First-principles data

## Ag2GeSTe2 in Cmc21, +0.8% uniaxial strain along [100]
DFT-r2SCAN results
maximum first-shell bond length around silver: 2.888 Å
strain averaged over the two transverse directions: -0.299 %